[Mg(C4H4O6)(H2O)5](aq), octahedral, singlet, ligand bound by 1 carboxyl O, protonated at alcohol O ×2; ligand, in any protonation state: L-tartrate
functional: B3LYP-D4/C-PCM with 12 explicit outer waters
average Mg–O(carboxyl) bond length: 2.079 Å
average Mg–O distance to the coordinated water molecules: 2.096 Å
total number of HBs donated to the outer solvating waters: 6
H-bond count with outer waters (solute as acceptor): 9